DFT results

Q: What does r2SCAN meta-GGA give for Na2Li2TiS2O2 in C2/m (at 4 GPa)?
A: The median energy of optical transitions is 4.792 eV.

Q: What does DFT (PBEsol) give for LaAlPAs in Cm?
A: The median energy of optical transitions is 2.798 eV.

Task: estimate the DFT (PBEsol) result for AlBiSe (aluminum bismuth selenide) in Pnma (on the lattice of AlBiTe) (remark: doubtful: it relaxed to a cell whose proportions differ from the given one's by over 8%).
Answer: median energy of optical transitions 3.136 eV

Task: estimate the DFT (PBEsol) result for MgTe in F-43m.
Answer: median energy of optical transitions 4.849 eV

Q: What does AK13 give for LuAlTa2O8 (lutetium aluminum tantalum oxide) in P2?
A: The median energy of optical transitions is 9.323 eV.

Q: What does TPSS give for calcium magnesium tungstate in P21/c?
A: The median energy of optical transitions is 7.902 eV.

Q: What does DFT (PBEsol) give for magnesium hexafluorostannate in P-31c?
A: The median energy of optical transitions is 13.09 eV.

Task: estimate the MS-PBEl result for RhSnS (rhodium tin sulfide) in P21/c.
Answer: median energy of optical transitions 2.356 eV